BP, free-standing 2D crystal by HSEsol → calculated lowest direct band-gap energy E_dir 1.356 eV
monoclinic KH₂PO₃Te (space group Cm, monoclinic) by HSE06@PBE → calculated lowest direct band-gap energy E_dir 4.144 eV
trigonal GeSiO₄ (space group P-3m1, trigonal), at a pressure of 4 GPa by rigid-ion Morse (force field) → volume 18 Å³/atom
rhombohedral Al₂NP (space group R3m, rhombohedral) by vdW-DF-cx → heat of formation -0.8 eV/atom
tetragonal CdZn₃Te₄ (space group P-4m2, tetragonal) by DFT (PBEsol) → heat of formation -0.4 eV/atom
cubic NaInGeF₆ (space group F-43m, cubic) by DFT (r2SCAN) → calculated electronic band gap 4.4 eV
tetragonal LiBGeO₄ (space group I-4, tetragonal), -1.2% isotropic strain within the (001) plane by r2SCAN+D3(BJ) → total energy per atom referenced to zero strain 1.227 meV atom⁻¹, average in-plane stress (tensile positive) -1.660 GPa
RbNiMn3O8 (space group C2/m) by PBE+U → cell length a 10.15 angstrom, unit cell dimension b 5.773 angstrom, c lattice constant 7.694 angstrom, interaxial angle β in the conventional cell 115.5 °